Computed values

[rev-vdW-DF2] amorphous SiO2 with a surface OH density of 4.1 nm⁻², band of the O-H stretch of hydrogen-bonded OH bonded to Hf and Si (one mode per cell) at the reacting site before the step O-H* + O-Hf(OH)3* → (O)2Hf(OH)2* + H2O (earlier: HfCl4 binds at O-H and loses Cl as HCl, then H2O replaces the grafted group's Cl with OH, releasing HCl (three times)), slab model with a cell area of 1.5 nm² (remark: not checked against measurements; one small patch, and a learned potential made the glass): IR intensity per cell with the field normal to the surface = 97 km/mol
[rev-vdW-DF2] Si(100)-(2×1), with one OH and one H on each dimer, and every OH on the same side of the row, band of the C-C stretch of CH3 bonded to C (mixed with the rock of CH3 bonded to C; the higher in wavenumber of 2 such; 2 modes per cell) at the reacting site after the step O-H* + Hf(NEtMe)4 → O-Hf(NEtMe)3* + HNEtMe, 1.2 nm² cell (remark: not checked against measurements; the product may have lower forms): IR intensity per cell with the field normal to the surface = 2.2 km/mol
[r²SCAN+rVV10] NH2/NH-terminated β-Si3N4(0001) (6.0 NH2 nm⁻², 6.0 NH nm⁻²), band of the bend of NH bonded to two Si (the higher in wavenumber of 2 such; 2 modes per cell) at the reacting site before the step N-H* + MoCl5 → N-MoCl4* + HCl, slab model with a cell area of 1.5 nm² (remark: not checked against measurements): IR intensity per cell with the field normal to the surface = 29 km/mol